DFT results

Calculations on Pt2TiMgSr [I-4m2, tetragonal] with r2SCAN yield a density of states within about 0.2 eV of the Fermi level of 0.794 states/eV per atom.

With LDA, we obtain for NiPt3Fe2 [C2/m, monoclinic] a density of states within about 0.2 eV of the Fermi level of 0.995 states/eV per atom, a spin polarisation near the Fermi level of -48.04 % and a largest spin moment on one atom of 2.974 μB.

Calculations on GeSnS2Te2 [P3m1, trigonal] (on the lattice of TiSnS2Te2) with r2SCAN yield a density of states within about 0.2 eV of the Fermi level of 0.350 states/eV per atom.

Calculations on Zr2N [R-3m, rhombohedral] with LDA yield a density of states within about 0.2 eV of the Fermi level of 0.661 states/eV per atom and a mean Fermi velocity of 4.144 10⁵ m/s.

With r²SCAN+SOC, we obtain for Mo2ZrTi2 [R-3m, rhombohedral] a density of states within about 0.2 eV of the Fermi level of 1.149 states/eV per atom.

Calculations on Ga3SbN3As [P3m1, trigonal] with r2SCAN yield a density of states within about 0.2 eV of the Fermi level of 0.112 states/eV per atom.

With MS-B86bl, we obtain for MoTi3Si2 [Fmm2, orthorhombic] (+2% uniaxial strain along [010]) a density of states within about 0.2 eV of the Fermi level of 0.778 states/eV per atom, an energy relative to the unstrained cell of 5.258 meV/atom and a uniaxial stress, positive in tension of 5.519 GPa.

With r²SCAN-L, we obtain for MgPd2Ga [Fm-3m] a density of states within about 0.2 eV of the Fermi level of 0.396 states/eV per atom and a mean Fermi velocity of 8.650 10⁵ m/s.

With r2SCAN, we obtain for NiRhMo [P63/mmc, hexagonal] a density of states within about 0.2 eV of the Fermi level of 0.965 states/eV per atom, a spin polarisation near the Fermi level of 56.25 % and a largest spin moment on one atom of 0.587 μB.

With HSE06, we obtain for VCu [P4/nmm] (at 16 GPa) a density of states within about 0.2 eV of the Fermi level of 0.621 states/eV per atom and a mean Fermi velocity of 3.908 10⁵ m/s.

Calculations on PdWNbZr [Immm, orthorhombic] (+1% uniaxial strain along [010]) with r2SCAN yield a density of states within about 0.2 eV of the Fermi level of 0.784 states/eV per atom, an energy relative to the unstrained cell of 0.836 meV/atom and a uniaxial stress, positive in tension of 1.436 GPa.

Calculations on C49 TiSi2 [Cmcm] (+4.5% uniaxial strain along [001]) with LDA yield a density of states within about 0.2 eV of the Fermi level of 0.275 states/eV per atom, an energy relative to the unstrained cell of 22.68 meV/atom and a uniaxial stress, positive in tension of 11.67 GPa.